Calculated properties

| Crystal | Space group | Functional | Result |
|---|---|---|---|
| C16H12Cd3N2O16 | P-1 | r²SCAN with spin–orbit coupling | valence spin splitting 0.00 meV; valence spin splitting coefficient α 0.00 eV Å; conduction spin splitting 0.00 meV; conduction spin splitting coefficient α 0.00 eV Å |
| SrZrSi2O7 | C2 | r²SCAN with spin–orbit coupling | valence spin splitting 0.00 meV; conduction spin splitting 0.00 meV; conduction spin splitting coefficient α 0.07 eV Å |
| Ba3Se4I2 | C2/c | r²SCAN with spin–orbit coupling | valence spin splitting 0.00 meV; valence spin splitting coefficient α 0.00 eV Å; conduction spin splitting 0.00 meV; conduction spin splitting coefficient α 0.00 eV Å |
| titanium iron arsenide Ti2Fe3As2 | R3m | r²SCAN with spin–orbit coupling | valence spin splitting 0.00 meV; conduction spin splitting 9 meV |
| Y(SH)2Cl | P21/m | r²SCAN with spin–orbit coupling | valence spin splitting 0.00 meV; valence spin splitting coefficient α 0.00 eV Å; conduction spin splitting 0.00 meV; conduction spin splitting coefficient α 0.00 eV Å |
| silver zirconium selenide Ag4ZrSe4 | I-42m | r²SCAN with spin–orbit coupling | valence spin splitting 67 meV; valence spin splitting coefficient α 0.78 eV Å; conduction spin splitting 0.00 meV |
| KLiMoO4·H2O | Pbca | r²SCAN with spin–orbit coupling | valence spin splitting 0.00 meV; valence spin splitting coefficient α 0.00 eV Å; conduction spin splitting 0.00 meV; conduction spin splitting coefficient α 0.00 eV Å |
| Zn3BeO4 | I-42m | r²SCAN with spin–orbit coupling | valence spin splitting 0.00 meV; conduction spin splitting 0.00 meV |
| zirconium tin sulfide Zr3Sn2S8 | C2/m | r²SCAN with spin–orbit coupling | valence spin splitting 0.00 meV; valence spin splitting coefficient α 0.00 eV Å; conduction spin splitting 0.00 meV; conduction spin splitting coefficient α 0.00 eV Å |
| RbNa2AlH6 | R3 | r²SCAN with spin–orbit coupling | valence spin splitting 3 meV; conduction spin splitting 0.00 meV |
| C4H8ClF2NO2 | P21/c | r²SCAN with spin–orbit coupling | valence spin splitting 0.00 meV; valence spin splitting coefficient α 0.00 eV Å; conduction spin splitting 0.00 meV; conduction spin splitting coefficient α 0.00 eV Å |
| Fr2CdBr2Cl2 | I4/mmm | r²SCAN with spin–orbit coupling | valence spin splitting 0.00 meV; valence spin splitting coefficient α 0.00 eV Å; conduction spin splitting 0.00 meV; conduction spin splitting coefficient α 0.00 eV Å |
| RbH2PO3 | P21/c | r²SCAN with spin–orbit coupling | valence spin splitting 0.00 meV; valence spin splitting coefficient α 0.00 eV Å; conduction spin splitting 0.00 meV; conduction spin splitting coefficient α 0.00 eV Å |
| BaNpO4(OH)·H2O | P-1 | r²SCAN with spin–orbit coupling | valence spin splitting 0.00 meV; valence spin splitting coefficient α 0.00 eV Å; conduction spin splitting 0.00 meV; conduction spin splitting coefficient α 0.00 eV Å |
| KZnSbS3 | P2_1/m | r²SCAN with spin–orbit coupling | valence spin splitting 0.00 meV; valence spin splitting coefficient α 0.00 eV Å; conduction spin splitting 0.00 meV; conduction spin splitting coefficient α 0.00 eV Å |
| RbCaBi intermetallic | P4/nmm | r²SCAN with spin–orbit coupling | valence spin splitting 0.00 meV; valence spin splitting coefficient α 0.00 eV Å; conduction spin splitting 0.00 meV; conduction spin splitting coefficient α 0.00 eV Å |
| Tl2TiI4Br2 | C2/m | r²SCAN with spin–orbit coupling | valence spin splitting 0.00 meV; valence spin splitting coefficient α 0.00 eV Å; conduction spin splitting 0.00 meV; conduction spin splitting coefficient α 0.00 eV Å |
| Ba3Sc2TeO9 | P6_3mc | r²SCAN with spin–orbit coupling | valence spin splitting 0.00 meV; conduction spin splitting 0.00 meV |
| Li6OCl4 | R-3c | r²SCAN with spin–orbit coupling | valence spin splitting 0.00 meV; valence spin splitting coefficient α 0.00 eV Å; conduction spin splitting 0.00 meV; conduction spin splitting coefficient α 0.00 eV Å |
| CsLaGe2Br8 | P-1 | r²SCAN with spin–orbit coupling | valence spin splitting 0.00 meV; valence spin splitting coefficient α 0.00 eV Å; conduction spin splitting 0.00 meV; conduction spin splitting coefficient α 0.00 eV Å |
| Na3B6O10Cl | P2_12_12_1 | r²SCAN with spin–orbit coupling | valence spin splitting 1 meV; conduction spin splitting 0.00 meV |
| palladium scandium oxide Pd2Sc2O7 | Fd-3m | r²SCAN with spin–orbit coupling | valence spin splitting 0.00 meV; valence spin splitting coefficient α 0.00 eV Å; conduction spin splitting 0.00 meV; conduction spin splitting coefficient α 0.00 eV Å |
| indium hafnium tantalum oxide InHfTaO6 | P-31c | r²SCAN with spin–orbit coupling | valence spin splitting 0.00 meV; valence spin splitting coefficient α 0.00 eV Å; conduction spin splitting 0.00 meV; conduction spin splitting coefficient α 0.00 eV Å |
| C6O3N6 | P6_3/m | r²SCAN with spin–orbit coupling | valence spin splitting 0.00 meV; valence spin splitting coefficient α 0.00 eV Å; conduction spin splitting 0.00 meV; conduction spin splitting coefficient α 0.00 eV Å |
| sodium protactinium sulfide NaPaS3 | R-3 | r²SCAN with spin–orbit coupling | valence spin splitting 0.00 meV; valence spin splitting coefficient α 0.00 eV Å; conduction spin splitting 0.00 meV; conduction spin splitting coefficient α 0.00 eV Å |
| lithium barium lutetium oxide LiBaLuO3 | Cmcm | r²SCAN with spin–orbit coupling | valence spin splitting 0.00 meV; valence spin splitting coefficient α 0.00 eV Å; conduction spin splitting 0.00 meV; conduction spin splitting coefficient α 0.00 eV Å |
| antifluorite potassium selenide | - | r²SCAN with spin–orbit coupling | valence spin splitting 0.00 meV; valence spin splitting coefficient α 0.00 eV Å; conduction spin splitting 0.00 meV; conduction spin splitting coefficient α 0.00 eV Å |
| potassium barium bismuth hydride K2BaBiH | P4/mmm | r²SCAN with spin–orbit coupling | valence spin splitting 0.00 meV; valence spin splitting coefficient α 0.00 eV Å; conduction spin splitting 0.00 meV; conduction spin splitting coefficient α 0.00 eV Å |
| potassium sodium thallium iodide KNa2TlI4 | P2/m | r²SCAN with spin–orbit coupling | valence spin splitting 0.00 meV; valence spin splitting coefficient α 0.00 eV Å; conduction spin splitting 0.00 meV; conduction spin splitting coefficient α 0.00 eV Å |
| C30H18F4 | P-1 | r²SCAN with spin–orbit coupling | valence spin splitting 0.00 meV; valence spin splitting coefficient α 0.00 eV Å; conduction spin splitting 0.00 meV; conduction spin splitting coefficient α 0.00 eV Å |
| Y2Si(PO4)2(P2O7) | P21212 | r²SCAN with spin–orbit coupling | valence spin splitting 0.00 meV; conduction spin splitting 0.00 meV |
| magnesium aluminum fluoride MgAlF5 | Immm | r²SCAN with spin–orbit coupling | valence spin splitting 0.00 meV; valence spin splitting coefficient α 0.00 eV Å; conduction spin splitting 0.00 meV; conduction spin splitting coefficient α 0.00 eV Å |